| formula | case | theory | remark | ΔE_seg (reference: solute at its most stable site in bulk Ru, negative = favourable) [eV] |
|---|---|---|---|---|
| interstitial F at the asymmetric 70° grain boundary (10 -6 -4 1)/(8 -6 -2 -9) in hcp Ru | site ranked 11 of 79 from the most stable by a learned potential, 0.99 solute atoms per nm² | RPBE | not checked against measurements | -1.97 |